Calculated properties

Co2Si [Pnma], random vacancies on the Si sublattice, 9% of Si sites or 3.1 defects per 100 total sites, initial magnetic moments parallel by DFT (PBEsol) -> mass per unit volume 7.87 g/cm^3, volumetric strain with respect to the ideal crystal with an equal number of sites (error bar of at least 0.5 percentage points) -1.4 %
HfZrO4 [Pc], Co on Hf's site, polar orthorhombic phase, Hf and Zr in alternate (001) planes, charge 0, spin 5/2, about C1 symmetry, nucleus: Co with 6 O at 1.96 to 2.09 Å, part of the defect and with the most spin by PBEsol on HSE06 geometries (remark: not checked against measurements; a lower, rearranged state exists) -> ⁵⁹Co nuclear quadrupole coupling constant 51.1 MHz